{"compound": "Be2Co3Lu", "space_group": "No. 191", "system": "(20-21)-oriented surface", "method": "r2SCAN meta-GGA", "work function Φ [eV]": 3.99}